First-principles data

## Ag<sub>2</sub>Ni<sub>2</sub>(TeO<sub>3</sub>)<sub>3</sub> (space group #146)
r2SCAN+U results
magnetization M: 0.0 μ_B/atom

## NiZnGa (space group Cmcm)
r2SCAN meta-GGA results
magnetization M: 0.0 μ_B/atom

## CuNb<sub>2</sub>HS<sub>4</sub> (space group #51)
HSE06+D3 results
magnetization M: 0.0 μ_B/atom

## Ir<sub>2</sub>TiAl (space group #139)
r2SCAN meta-GGA results
remark: the magnetic order is undecided
magnetization M: 0.2 μ_B/atom

## CaMgSi<sub>4</sub> (space group #71)
r2SCAN meta-GGA results
magnetization M: 0.0 μ_B/atom

## BaAu<sub>5</sub> (space group #191)
r2SCAN meta-GGA results
magnetization M: 0.0 μ_B/atom

## Bi<sub>2</sub>AlTe<sub>3</sub> (space group #164)
r2SCAN+D4 results
magnetization M: 0.0 μ_B/atom

## Ni<sub>3</sub>ZnGa<sub>2</sub> (space group #191)
r2SCAN meta-GGA results
magnetization M: 0.0 μ_B/atom

## Hf8C4N3 (space group C2/m)
r2SCAN meta-GGA results
magnetization M: 0.0 μ_B/atom

## Al<sub>7</sub>Sn<sub>2</sub>GeSiSb<sub>7</sub> (space group #156)
r2SCAN+rVV10 results
magnetization M: 0.0 μ_B/atom

## Bi<sub>2</sub>SeS<sub>2</sub> (space group #166)
r2SCAN+rVV10 results
magnetization M: 0.0 μ_B/atom

## TiSe<sub>5</sub> (space group #63)
r2SCAN+D4 results
magnetization M: 0.0 μ_B/atom

## MnV4O10 (space group C2)
r2SCANh results
magnetization M: 0.5 μ_B/atom

## BaMnO3 (space group Pnma)
HSE06 hybrid DFT results
magnetization M: 0.0 μ_B/atom

## Re14RuOs (space group Amm2)
r2SCAN meta-GGA results
magnetization M: 0.0 μ_B/atom

## Ta<sub>4</sub>O (space group #12)
DFT (PBEsol) results
magnetization M: 0.0 μ_B/atom

## Pt<sub>2</sub>Si (space group #225)
DFT (PBEsol) results
magnetization M: 0.0 μ_B/atom

## (NO<sub>2</sub>)SbF<sub>6</sub> (space group #65)
r2SCAN+rVV10 results
magnetization M: 0.0 μ_B/atom

## chalcopyrite InAlAs2 (space group I-42d)
HSE06 hybrid DFT results
magnetization M: 0.0 μ_B/atom

## Ba<sub>3</sub>IrN<sub>3</sub> (space group #176)
r2SCAN meta-GGA results
magnetization M: 0.0 μ_B/atom

## Sc<sub>3</sub>ZrRh<sub>4</sub>SbTe<sub>3</sub> (space group #111)
r2SCAN+rVV10 results
magnetization M: 0.0 μ_B/atom

## ordered SnSe<sub>0.2</sub>S<sub>0.8</sub> (space group #36)
r2SCAN meta-GGA results
magnetization M: 0.0 μ_B/atom

## CuTe<sub>5</sub> (space group #63)
r2SCAN+rVV10 results
magnetization M: 0.0 μ_B/atom

## Ag2HgSiSe3S (space group Cm)
r2SCAN+rVV10 results
magnetization M: 0.0 μ_B/atom